Calculated properties

gaseous WCl5(AsH3), name: (arsine)pentachlorotungsten / ωB97M-V without VV10//ωB97X-D3(BJ) (remark: not checked against measurements) / mean static electronic polarizability 23.0 Å³
carbon adatom on the (100) face of CoSi with both cobalt and silicon in the terminating layer / r²SCAN+rVV10//rev-vdW-DF2 (remark: the same calculation in rev-vdW-DF2 missed its lab check; the surface itself rearranges; the slab's lower magnetic state isn't used) / formation energy (against CH4(g) and H2(g)) 2.78 eV